Simulation summary

Compound; Symmetry; Functional; Result
tetragonal Sc₂CdO₂; I4/mmm; r²SCAN; "mass density 5.06 g/cm^3; energy relative to competing phases 149 meV/atom; cohesion energy 5.48 eV per atom; total density of states (TDOS) at E_F 0.22 per eV per atom"
SnS2; Fd-3m; an optimally tuned hybrid (PBE-based); "optimally tuned α_SR 21.2 %; Wannier spread Ω of the orbital used for tuning 2.48 Å²"
Ca2PI; R-3m; a thermal average over PBEsol's bands (fitted to HSE06's); electron conductivity effective mass 0.46 mₑ
CeV2O5; Pbam; r²SCAN; E_form -3.07 eV per atom
CuSbS3; P21/c; HSE06+D3; E_form -0.16 eV per atom
tetragonal silicon disulfide; I-42d; r2SCAN+rVV10; net spin moment 0.00 Bohr magnetons per atom
orthorhombic scandium(III) selenide; Fddd; r2SCAN+rVV10; compression modulus 54 GPa
cubic Al₂Cd₃Ge₃O₁₂; Ia-3d; r²SCAN; compression modulus 161 GPa
LaCoTeO6; P-31c; r2SCAN+U; net spin moment 0.00 Bohr magnetons per atom
hexagonal GaSc₃N₂; P6₃/mmc; r²SCAN; E_form -1.64 eV per atom
monoclinic V₂CrS₄; C2/m; revTPSS; net spin moment 0.00 Bohr magnetons per atom
orthorhombic SnIrNp; Amm2; r²SCAN; E_form -0.76 eV per atom